Simulation summary

Calculations on Mg3YScCo2 (C2/m) with DFT-HSE06 (remark: doubtful: the reference from which the result counts may be unsound) yield a mixing energy relative to Mg₃Y₂Co₂ and Mg₃Sc₂Co₂ in the Cmmm structure of 13.31 meV/atom.